Calculated properties

At the r2SCAN meta-GGA level, a Mg4AgGa5(1 0 1) slab (P4/mmm) (film thickness 6.0 Å) (remark: doubtful: the cells may differ in a second way, such as a distortion that only some of them made, so their differences needn't come from the stated change) shows a work function of 4.1 eV. According to r2SCAN meta-GGA, Sn substituting for Sb in Ga4GeSb2Se (I-42m) (1 in 10) has a lattice constant a of 5.947 Å, a lattice constant c of 11.90 Å, a mean distance from the doped site to its 4 nearest neighbours of 2.588 Å and a change in volume per atom of -0.007 %. According to MACE-MPA-0 (machine-learned potential), a Tl2Cu2GeTe4(1 1 0) slab (Fmm2) (film thickness 8.3 Å) has a surface energy of 0.1 J/m². At the MS1 level, a Ga2AlB2P5(0 1 0) slab (Cm) (film thickness 3.5 Å) shows an electron affinity of 3.8 eV. According to MACE-MPA-0 (machine-learned potential), Sc3Co2RhPt6 (C2/m) has a shear modulus (Hill average) of 84.82 GPa, a Young's modulus (Hill average) of 221.1 GPa, a highest zone-centre vibration of the computed cell of 247.2 cm⁻¹, an energy of mixing from ScRhPt2 and ScCoPt2 in the P4/mmm structure of 0.321 meV/atom, a Poisson's ratio (Hill average) of 0.304 and a longitudinal speed of sound in a polycrystal of 4.688 km/s. According to r2SCAN meta-GGA, a NaNiO2(1 0 0) slab (Pmmn) (film thickness 4.2 Å) has a surface energy of 1.9 J/m². At the HSE06 hybrid DFT level, neutral C in an interstitial position in Co2PtCu5 (Cmmm) (calculated in a cell of 32 atoms) (remark: doubtful: the cells may be in different spin or electronic states, so their differences needn't come from the stated change) shows a density of states within about 0.4 eV of the Fermi level of 0.218 states/eV per atom, a spin polarisation near the Fermi level of -5.33 %, a net spin moment of the cell of 14.99 μB and a largest spin moment on one atom of 2.063 μB. At the GGA-PBEsol level, HfNbCrN3 (C2/m) (remark: not the ground state) shows a density of states within about 0.4 eV of the Fermi level of 0.434 states/eV per atom, a spin polarisation near the Fermi level of 3.49 %, a shear modulus (Hill average) of 142.0 GPa, a Young's modulus (Hill average) of 363.8 GPa, a largest spin moment on one atom of 2.056 μB and a Poisson's ratio (Hill average) of 0.281. At the HSE06 hybrid DFT level, a double perovskite La2NiPtO6(0 1 0) slab (film thickness 11.3 Å) shows an ionization potential of 6.2 eV. At the GGA-PBEsol level, Mn4CuAl5 (P4/mmm) shows a density of states within about 0.4 eV of the Fermi level of 0.538 states/eV per atom, a spin polarisation near the Fermi level of -33.29 % and a largest spin moment on one atom of 2.263 μB. According to r2SCAN meta-GGA, a Cr2AlC(11-20) slab (R-3m) (film thickness 8.4 Å) has a work function of 4.0 eV. At the GGA-PBEsol level, a neutral Pd-on-Ti antisite (next to 6 Al, 4 Pd and 4 Ti) in Ti3Pd2Al2 (R-3m) (28-atom cell, from the pure elements) shows a defect formation energy of -1.5 eV. According to r2SCAN meta-GGA, a neutral vacant Y site (6-fold site) in YNi2Al3 (P6/mmm) (calculated in a cell of 36 atoms) has a density of states within about 0.4 eV of the Fermi level of 0.425 states/eV per atom. According to HSE06 hybrid DFT, a Sc2FePt(1 1 0) slab (P4/mmm) (film thickness 9.0 Å) (remark: doubtful: it includes the strain energy of another functional's geometry) has a surface energy of 0.9 J/m². According to r2SCAN meta-GGA, the (100) surface of TiNi3 (I4/mmm) (3.5 Å film) has a theoretical band gap of 0.0 eV. At the GGA-PBEsol level, the (11-20) surface of FrKCl2 (R-3m) (9.3 Å film) shows an electron affinity of 1.5 eV.